Computed values

Crystal, Space group, Method, Result
Li4TaO5, I4/m, r2SCAN meta-GGA, elastic constant (C11) 131 GPa; elastic constant (C12) 48.5 GPa; elastic constant (C13) 52.2 GPa; elastic constant (C33) 318 GPa; elastic constant (C44) 78.8 GPa; elastic constant (C66) 51.7 GPa
tetragonal La₁₅Mg₄In, P4/mmm, r2SCAN meta-GGA, states at the Fermi level 1.24 per eV per atom
orthorhombic TiTa₃Nb₂, Cmmm, r2SCAN meta-GGA, plasma frequency 5.32 eV; rms Fermi velocity 3.78 ×10⁵ m/s; resistivity times mean free path 7.37 ×10⁻¹⁶ Ω m²; lowest plasma frequency 4.72 eV; highest plasma frequency 6.14 eV; resistivity times mean free path along best axis 5.56 ×10⁻¹⁶ Ω m²
orthorhombic HfZr₂Rh₂PdAl₃, Amm2, r2SCAN meta-GGA, permittivity at 633 nm (ε1) 3.7; permittivity at 633 nm (ε2) 28
rhombohedral La₄Ir₂Te, R3̄m, r2SCAN+rVV10, states at the Fermi level per eV per atom of its element (La 5d) 0.43; states at the Fermi level per eV per atom of its element (La 4f) 0.037; states at the Fermi level per eV per atom of its element (Ir 5d) 0.058; states at the Fermi level per eV per atom of its element (Te 5s) 0.010; states at the Fermi level per eV per atom of its element (Te 5p) 0.033
hexagonal Sc₆AlSn₂, P6̄2m, r2SCAN meta-GGA, unscreened plasma energy of free electrons 1.83 eV; least unscreened plasma energy over polarisations 1.36 eV; lowest plasmon 13.86 eV; plasmonic quality −ε1/ε2 at 633 nm 0.12; sunlight absorbed by an opaque piece 51 %; daylight through a 10 nm film 31 %
tetragonal CuAu₅Zn₄, P4/mmm, r2SCAN meta-GGA, "electrons per atom (filled shells, Cu 3d) 9.8; band centre from the Fermi level (filled shells, Cu 3d) -2.57 eV; electrons per atom (filled shells, Au 5d) 9.8; band centre from the Fermi level (filled shells, Au 5d) -5.09 eV; electrons per atom (filled shells, Zn 3d) 10; band centre from the Fermi level (filled shells, Zn 3d) -7.91 eV"
WMo4, C2/m, r2SCAN meta-GGA, "electrons per atom (filled shells, W 5d) 4.8; band centre from the Fermi level (filled shells, W 5d) -3.10 eV; electrons per atom (filled shells, Mo 4d) 5.2; band centre from the Fermi level (filled shells, Mo 4d) -3.02 eV"
half-Heusler MgCuSn, -, r2SCAN meta-GGA, interband ε2 (3 eV) 43; interband ε2 (5 eV) 5.1
cubic Nb₃Ni₃C, Fd3̄m, r2SCAN meta-GGA, shear modulus 110 GPa; Young's modulus 283 GPa; Poisson ratio 0.28; density 8.56 g/cm³; hydrostatic bulk modulus 219 GPa; universal anisotropy index 0.02
monoclinic Pd₂Ag₄Au₅, C2/m, r2SCAN meta-GGA, mean Bader charge (Pd) -0.04 e; mean Bader charge (Ag) 0.19 e; mean Bader charge (Au) -0.14 e
NiFe3Cr2(PO4)6, P1, r2SCAN+U, hole mass (at 4° from [01−1]) 18 m_e; hole mass (at 17° from a) 44 m_e